Calculated properties

[ωB97M-V//r²SCAN+rVV10 with a CCSD(T) cluster correction] amorphous SiO2 bearing 1.4 free OH groups per nm², ligand transfer O* + COCl2 → O-COCl* + Cl*, which hands Cl to a top Si atom (originally bonded to 4 O), 1.45 nm² surface cell (remark: not checked against measurements; one patch of a glass that a learned potential made; the site is in a strained three-membered ring; the surface is metastable, as it has a lower form): adsorption energy of the reactant in the initial state, negative when bound = -0.58 eV, reaction energy relative to the separated reactants = -1.44 eV